Calculated properties

Calculations on a two-dimensional (2D) nanosheet of ordered AlSe0.5S0.5 (#160) (4 layers) with LDA (remark: doubtful) yield an ionization potential of 5.7 eV.
With GGA-PBEsol, we obtain for Hg3CdZn2Te6(010) surface (#8) (20.1 Å film) an ionization potential of 5.0 eV.